First-principles data

Within DFT-PBEsol, Sc at the Ca position in CaIn₂O₄ [I4₁/amd] (substitution level 1/4) is found to have a substitution energy of -0.2 eV.

Si at the Ga position (next to 4 Bi) in InGa₂SbBi₂ [P3m1] (substitution level 1/8) was studied in DFT (r2SCAN), where its substitution energy equals 1.2 eV.